crystal  space group  theory  cV(298 K) [J g⁻¹ K⁻¹]
BaSrAg2P2  No. 164  r²SCAN+rVV10  0.284
CuBS2  No. 4  r2SCAN  0.570
Zn2SiO4-V  Imma  r2SCAN  0.565
Gd(SO4)Cl  No. 14  r2SCAN  0.426
MgMn(CO3)2  R-3  r²SCAN+U  0.766
mixed-valence perovskite CsAuBr3  -  r²SCAN+rVV10  0.214
KScHBP2O9  No. 2  r2SCAN  0.749
barium orthogermanate (Ba2GeO4)  No. 11  r2SCAN  0.347
silver aluminium selenide (AgAlSe2)  No. 156  r2SCAN  0.321
BiAs3Se6  P21/m  r²SCAN+rVV10  0.265
MgHgTe2  No. 31  r²SCAN+rVV10  0.200
K4Mo2O6S2·3H2O  No. 15  r2SCAN  0.707
Ba2ZnSc(BO3)3  No. 2  r2SCAN  0.478
Sr2CaTeO6  No. 148  r2SCAN  0.450
Ba(AsF6)F  No. 2  r2SCAN  0.522
niobium oxyphosphate (NbO(PO4))  No. 33  r2SCAN  0.570